Compound  Symmetry  Method  Result  expt.
Zr3C2Te  P-3m1  r2SCAN  ρ_calc 7.10 g cm⁻³; energy relative to the most stable decomposition products 55 meV atom⁻¹; cohesive energy per atom 6.73 eV/atom; N(EF) 0.31 per eV per atom  -
NaMn15Se15At  C2  HSE06  ρ_calc 4.35 g cm⁻³; energy relative to the most stable decomposition products 47 meV atom⁻¹  -
RuOsSi2  P21  r2SCAN  ρ_calc 10.90 g cm⁻³; energy relative to the most stable decomposition products -1 meV atom⁻¹; cohesive energy per atom 6.46 eV/atom  -
Zn2GeO4  P4122  r2SCAN  ρ_calc 6.08 g cm⁻³; energy relative to the most stable decomposition products -31 meV atom⁻¹; cohesive energy per atom 4.32 eV/atom  Zn2GeO4 (R-3): density 4.823 g/cm³
Cu₃Mg₂Li  P6₃/mmc, No. 194  r2SCAN  ρ_calc 4.73 g cm⁻³; energy relative to the most stable decomposition products 0 meV atom⁻¹; cohesive energy per atom 2.88 eV/atom; N(EF) 0.29 per eV per atom  -
GaBiTeO₆  P-31c, No. 163  r2SCAN  ρ_calc 7.21 g cm⁻³; energy relative to the most stable decomposition products -19 meV atom⁻¹; cohesive energy per atom 4.20 eV/atom  -
cubic MnSrO₃  -  r²SCAN+U  ρ_calc 5.78 g cm⁻³; energy relative to the most stable decomposition products 40 meV atom⁻¹  -
Al₂BiTe₄  P-4n2, No. 118  r²SCAN+rVV10  ρ_calc 5.21 g cm⁻³; energy relative to the most stable decomposition products 154 meV atom⁻¹; cohesive energy per atom 3.18 eV/atom  -